When Tl₃SeO₄F (space group I4/mcm, no. 140) (on the lattice of K3SeO4F) is calculated with r2SCAN, the mean distance to the closest neighbouring atom is 2.121 Å and the mean first-shell distance at the Tl site is 2.834 Å.

When ordered Sn₀.₄Ge₀.₆Se (space group Immm, no. 71) (+3% biaxial strain in the (001) plane, other dimensions held) is calculated with r2SCAN, the mean distance to the closest neighbouring atom is 2.892 Å, the minimum first-shell distance around Ge is 2.862 Å and the largest Ge–ligand distance in the first coordination shell is 2.986 Å.

We ran PBEsol on BaSrAl₄Ge₄ (space group Cmmm, no. 65) (+3% shear strain between [100] and [001]) and found that its mean distance to the closest neighbouring atom is 2.747 Å, its minimum first-shell distance around Ge is 2.590 Å and its largest Ge–ligand distance in the first coordination shell is 2.615 Å.

We ran r2SCAN on Ir₆GaAl₅ (space group Cmmm, no. 65) (on the lattice of Co6GaAl5) and found that its mean distance to the closest neighbouring atom is 2.442 Å and its average distance from the Ir site to its 8 nearest neighbors is 2.448 Å.

We ran r2SCAN on Ni₃P₂ (space group P-4m2, no. 115) (+3% uniaxial strain along [100], other dimensions held) and found that its mean distance to the closest neighbouring atom is 2.204 Å, its minimum first-shell distance around P is 2.200 Å and its largest P–ligand distance in the first coordination shell is 2.399 Å.

We ran r2SCAN on Chevrel-phase Mo₃Te₄ (+2% uniaxial strain along [0001], other dimensions held) and found that its mean distance to the closest neighbouring atom is 2.718 Å, its minimum first-shell distance around Te is 2.739 Å and its largest Te–ligand distance in the first coordination shell is 2.917 Å.

When AlBN₂ (space group P-4m2, no. 115) (+3% biaxial strain in the (110) plane, other dimensions held) is calculated with PBEsol, the mean distance to the closest neighbouring atom is 1.746 Å, the minimum first-shell distance around N is 1.670 Å and the largest N–ligand distance in the first coordination shell is 1.880 Å.

When orthorhombic vanadium pentoxide (space group Pmmn, no. 59) (+3% shear strain between [001] and [010]) is calculated with r2SCAN, the mean distance to the closest neighbouring atom is 1.697 Å, the minimum first-shell distance around V is 1.590 Å and the largest V–ligand distance in the first coordination shell is 2.038 Å.

We ran r2SCAN+rVV10 on Mn₂CrTe₆ (space group C2/m, no. 12) (on the lattice of V2CrTe6) and found that its mean distance to the closest neighbouring atom is 2.686 Å and its average distance from the Mn site to its 6 nearest neighbors is 2.693 Å.

We ran r2SCAN on Ge₁₃C (space group Imm2, no. 44) (on the lattice of Si13C) and found that its mean distance to the closest neighbouring atom is 2.234 Å and its mean first-shell distance at the Ge site is 2.312 Å.

When Zr₂HfPdSi₄ (space group Pm, no. 6) (+3.6% uniaxial strain along [100], other dimensions held) is calculated with r2SCAN, the mean distance to the closest neighbouring atom is 2.555 Å, the minimum first-shell distance around Zr is 2.736 Å and the largest Zr–ligand distance in the first coordination shell is 3.063 Å.

We ran HSE06 on YbI2 (space group Pnnm) (+5.4% shear strain between [001] and [100]) and found that its mean distance to the closest neighbouring atom is 3.097 Å, its minimum first-shell distance around I is 3.097 Å and its largest I–ligand distance in the first coordination shell is 3.153 Å.

When CrAs₂ (chromium diarsenide) (space group Pnnm, no. 58) (spins up-up-down-down) is calculated with PBEsol, the mean distance to the closest neighbouring atom is 2.444 Å.

We ran r2SCAN+D3(BJ) on ZrSn₃Se₈ (space group Cm, no. 8) (on the lattice of ZrSn3S8) and found that its mean distance to the closest neighbouring atom is 2.651 Å and its average distance from the Se site to its 3 nearest neighbors is 2.662 Å.

We ran r2SCAN+D3(BJ) on S (space group P21/c) (-3.6% biaxial strain in the (100) plane, other dimensions held) and found that its mean distance to the closest neighbouring atom is 2.001 Å, its minimum first-shell distance around S is 1.973 Å and its largest S–ligand distance in the first coordination shell is 2.188 Å.

When Co₂AgNi₅ (space group P2, no. 3) (+1.5% biaxial strain in the (001) plane, other dimensions held) is calculated with r2SCAN, the mean distance to the closest neighbouring atom is 2.476 Å, the minimum first-shell distance around Ag is 2.565 Å and the largest Ag–ligand distance in the first coordination shell is 2.623 Å.